Q: What does GFN1-xTB (tight binding) give for Sn3Si (P-4m2)?
A: The atomic volume is 30.6 Å³ per atom.

Q: What does PET-MAD-S 1.6 (machine-learned potential) give for CsRbSBr3I3 (R3m)?
A: The atomic volume is 37.5 Å³ per atom.

Task: estimate the GGA-PBE result for TiTa2Al9 (Fmmm).
Answer: atomic volume 15.9 Å³ per atom

Q: What does SevenNet-0 (machine-learned potential) give for monoclinic Cd3In2O8Si (Cm, No. 8)?
A: The atomic volume is 13.5 Å³ per atom.

Task: estimate the BLYP result for MgZnO2 (Pm).
Answer: atomic volume 12.6 Å³ per atom

Task: estimate the PET-OMat-S (machine-learned potential) result for tetragonal CoFe2Mn (P4/mmm, No. 123).
Answer: atomic volume 11.3 Å³ per atom

Q: What does GGA-PBEsol give for PdNiBi2 (P-3m1)?
A: The atomic volume is 20.9 Å³ per atom.

Q: What does GGA-PBEsol give for Ru2Fe4Co5Ni (I4/mmm)?
A: The atomic volume is 11.0 Å³ per atom.